Simulation summary

At the r²SCAN+U level, a (100)-oriented surface of MnHP2O7 in P21/c (top layer Mn, then a half layer of O, a half layer of O and PO) shows a sphere-integrated magnetic moment of the topmost manganese atoms of 3.27 μB.

According to r2SCAN, a (211)-oriented surface of BaPd2P4 in I4/mmm (top layer PdP, then P) has a surface formation energy of 0.55 J m-2.

At the HSE06 level, a complex of an arsenic atom occupying a silicon lattice site and an arsenic atom occupying a silicon lattice site in alpha-quartz SiO2 in P3221 (remark: the host may rearrange around As_Si–As_Si(-2)) shows an E_b (As(Si)⁻ + As(Si)⁻ -> (As(Si)-As(Si))²⁻, > 0 is attractive) of 0.53 eV.

At the r2SCAN level, the (110) surface of PdAuZn2 in P4/mmm (ending in PdAuZn2 over PdAuZn2) shows an electron work function of 4.82 eV.

At the r²SCAN+rVV10 with HSE06 band edges level, Te vacancy in Ag2Al2Te3S in C2 (site 2a at 0 0.7 0) shows an unpaired electron count at charge +2 of 0.00, an unpaired electron count at charge 0 of 0.00, an unpaired electron count at charge -1 of 1 and an unpaired electron count at charge -2 of 0.00.

According to r2SCAN, a chemically disordered alloy of Sc0.375Y0.625VO4 in I41/amd has a formation enthalpy of -3.23 eV per atom.

At the HSE06 level, a (10-11)-oriented surface of MnPSe3 in R-3 (top layer Se, then Mn, Se, Se and P, from the bulk band edges) shows an IP of 5.73 eV.

At the HSE06 level, a (0001)-oriented surface of MgNiO3 in R-3 (top layer Mg, then 3 O, from the bulk band edges) shows an IP of 9.33 eV.

At the r²SCAN with HSE06 band edges level, La on Ca's site in Ba2CaC6O6N6 in R-3 (in equilibrium with the phases into which the crystal would decompose) (remark: further charges may be stable) shows a midgap formation energy of 0.45 eV.

According to r²SCAN with HSE06 band edges, a nitrogen atom occupying a phosphorus lattice site in β-RuP4 in P-1 (site 2i at 0.27 0.43 0.45) (remark: further charges may be stable) has a (0/-) acceptor level above the valence band of 1.60 eV and a (0/-) acceptor level below the conduction band of 0.33 eV.

At the r2SCAN level, a (001)-oriented surface of Na3AlS3 in P21/c (top layer S, then Na) shows an outward shift δz of outer S atoms with respect to mid-slab of -0.09 Å.

At the HSE06 level, a complex of a phosphorus atom occupying a silicon lattice site and a germanium vacancy in zinc-blende Si0.5Ge0.5 (an ordered alloy) (remark: P_Si–v_Ge(0) can rearrange into a lower defect; P_Si–v_Ge(-1) can rearrange into a lower defect) shows a (0/-) acceptor level above the valence band of 0.38 eV and a (0/-) acceptor level below the conduction band of 0.71 eV.